compound & symmetry & theory & remark & result \\
\hline
AgMnAlTe3 & P1 & MS-PBEl & doubtful: it includes the strain energy of another functional's geometry & formation energy from the elements -0.37 eV/atom \\
Ca$_{6}$Se$_{3}$Te$_{2}$S & C2/m, #12 & r2SCAN meta-GGA & - & mean nearest-neighbour (NN) distance of tellurium for a coordination number of 6 3.110 Å; mean nearest-neighbour (NN) distance of sulfur for a coordination number of 6 2.949 Å \\